DFT results

Na4 O5 W1 [P-1] by HSE → optical dielectric constant 3.06, n 1.75, n_max − n_min 0.080, electronic zero-frequency reflectivity R(0) 0.074, optical polarizability 11.5 Å³ per formula unit
Li2 O6 P1 V1 [Pna2_1] by HSE → optical dielectric constant 3.12, n 1.77, n_max − n_min 0.063, electronic zero-frequency reflectivity R(0) 0.077, optical polarizability 10.0 Å³ per formula unit
Al2 Fe1 O8 Te1 [Cmmm] by HSE → optical dielectric constant 4.67, n 2.16, n_max − n_min 0.352, electronic zero-frequency reflectivity R(0) 0.135, optical polarizability 15.0 Å³ per formula unit
Ba1 Na2 O6 Si2 [P2_1] by HSE → optical dielectric constant 2.54, n 1.59, n_max − n_min 0.020, electronic zero-frequency reflectivity R(0) 0.053, optical polarizability 12.5 Å³ per formula unit
Co1 N6 O12 Tl3 [Fm-3] by r²SCAN+U → optical dielectric constant 3.91, phonon contribution to the static permittivity 11.5, n 1.98, n_max − n_min 0.000, electronic zero-frequency reflectivity R(0) 0.108, optical polarizability 36.1 Å³ per formula unit
HgZnTe2 [Pmc21] by r²SCAN and r²SCAN+rVV10 → optical dielectric constant 9.82, phonon contribution to the static permittivity 4.71, n 3.13, n_max − n_min 0.024, electronic zero-frequency reflectivity R(0) 0.266, optical polarizability 22.2 Å³ per formula unit
BaSr11Al4O16F4 [P422] by HSE → optical dielectric constant 3.12, n 1.77, n_max − n_min 0.009, electronic zero-frequency reflectivity R(0) 0.077, optical polarizability 51.0 Å³ per formula unit
Fe1 Mg2 Nb1 O6 [R3] by HSE → optical dielectric constant 4.44, n 2.11, n_max − n_min 0.056, electronic zero-frequency reflectivity R(0) 0.127, optical polarizability 13.5 Å³ per formula unit
CdZr4(PO4)6 [R-3] by HSE → optical dielectric constant 2.80, n 1.67, n_max − n_min 0.000, electronic zero-frequency reflectivity R(0) 0.064, optical polarizability 45.5 Å³ per formula unit
Sr2 Te4 Zr1 [Pbam] by r²SCAN and r²SCAN+rVV10 (remark: has imaginary modes) → optical dielectric constant 8.71, n 2.95, n_max − n_min 0.489, electronic zero-frequency reflectivity R(0) 0.244, optical polarizability 41.9 Å³ per formula unit, ωLO,max 211 cm-1
Ag3 As1 F8 [C222] by r²SCAN and r²SCAN+rVV10 (remark: has imaginary modes) → optical dielectric constant 2.55, n 1.60, n_max − n_min 0.043, electronic zero-frequency reflectivity R(0) 0.053, optical polarizability 15.3 Å³ per formula unit, ωLO,max 732 cm-1
Ga1 S2 [P-1] by r²SCAN and r²SCAN+rVV10 → optical dielectric constant 5.37, phonon contribution to the static permittivity 3.19, n 2.32, n_max − n_min 0.367, electronic zero-frequency reflectivity R(0) 0.158, optical polarizability 9.43 Å³ per formula unit